DFT results

crystal  space group  system  method  remark  result  experiment
Sn2Pb5GeTe2Se6  Cm  -  r2SCAN+rVV10  doubtful  effective mass of electrons 0.21 m_0  -
Au9HgSn2  C2, no. 5  (100)-oriented surface, 8.8-Å-thick slab  PBE  -  mean distance to the closest neighbouring atom 2.803 Å; slab thickness d between the centres of the outermost atoms 8.084 Å; minimum interatomic distance 2.727 Å  -
Fe3Co3NiPd2  P31m, no. 157  -  EAM (force field)  -  GH 47.66 GPa; Hill-averaged Young's modulus 129.6 GPa; max. Γ phonon freq. (computed cell) 262.5 cm⁻¹; ΔE_mix vs. P3m1 FeCoPd and P3m1 FeCoNi 6.513 meV atom⁻¹  -
MgZnO2  P-6m2  neutral Zn-on-Mg antisite, 32-atom cell, from the pure elements  LAK  doubtful: it includes the strain energy of another functional's geometry  ΔEf 2.57 eV  -
4H-silicon carbide  -  (10-10)-oriented surface, slab thickness 8.0 Å, H-passivated  HSE06@PBE  -  CBM depth below vacuum 1.87 eV  -
Sr5Ca3  I4/mmm, no. 139  -  PBE  -  transverse wave speed cT in a polycrystalline solid 1.668 km/s; Debye temperature from elastic constants 150.6 K  -
cubic diamond (carbon)  -  -  AM05  -  GH 530.0 GPa; Hill-averaged Young's modulus 1144 GPa; C11 1072 GPa; C12 142.3 GPa; C44 578.5 GPa; Poisson's ratio (Voigt–Reuss–Hill average) 0.079  shear modulus = 533 GPa (diamond, polycrystal, 298 K), Young's modulus = 1100 GPa (diamond), C11 = 1076.4 GPa (cubic, 298 K), C12 = 125 GPa (cubic, single crystal), C44 = 576 GPa (cubic, single crystal), Poisson's ratio = 0.07 (diamond, CVD)
Fe2GaN  P21  (100) surface, 12.2 Å film  PBEsol  -  calculated E_gap 0.00 eV  -
Cd2SSe  P3m1, no. 156  point defect Se_S^0, relative to the pure elements, supercell of 36 atoms  PET-MAD-S 1.6 (machine-learned potential)  -  ΔEf 0.12 eV  -
Al4TeSeSO  -  isolated sheet  MS2  doubtful: it includes the strain energy of another functional's geometry  formation energy from the elements -1.02 eV/atom  -
SnGe2S3Se3  P31m, no. 157  isolated sheet, number of layers: 1  HSE06@PBE  doubtful  CBM depth below vacuum 5.18 eV  -
FeGa  Pm-3m, no. 221  point defect Li_Ga, sublattice concentration 1/16  PBEsol  -  energy of substitution 1.00 eV  -